DFT results

r2SCAN meta-GGA gives IrYZn2 in Cmcm a calculated density of 9.52 g/cm^3, an energy above the convex hull of competing phases of 58 meV atom⁻¹, a cohesive energy of 4.11 eV/atom and a DOS at EF of 0.52 per eV per atom.